r²SCAN+rVV10 run on Ba2TiFeO6 (Fm-3m), substitutional vanadium impurity at the titanium site, substituted fraction x = 1/4 finished: density of states within about 0.4 eV of the Fermi energy = 0.151 states/eV per atom, spin polarisation of the electronic states near the Fermi level = 86.62 %, cell spin magnetic moment = 17 μB, maximum local spin moment = 3.703 μB
EV93 run on Cu4ZnAl (C2/m), (010) surface, 3.5 Å film finished: electron work function = 3.89 eV
DFT (PBEsol) run on RbHgBiBr6 (P312) finished: a-axis lattice constant = 7.320 Å, unit-cell edge length c = 7.430 Å
DFT (PBEsol) run on Sr2MgPd4Si3 (P-4m2), Pb substituting for Si (4-fold site), 1 in 12 finished: substitutional energy = 0.32 eV
MEAM (force field) run on NiCu5 (P-3m1), (10-10) surface, 4.3 Å film finished: specific surface energy = 1.41 J m⁻²
DFT (r2SCAN) run on TiCoGeSi (Pmn21) finished: density of states within about 0.2 eV of the Fermi energy = 0.513 states/eV per atom
HISS run on (11-20) PtNi2Cu3 surface (P3m1), slab thickness = 3.9 Å finished: density of states within about 0.2 eV of the Fermi energy = 0.240 states/eV per atom, spin polarisation of the electronic states near the Fermi level = 13.89 %, maximum local spin moment = 0.988 μB
HLE16 run on CdZnSi2As4 (I-4) finished: effective mass of electrons = 0.09 m0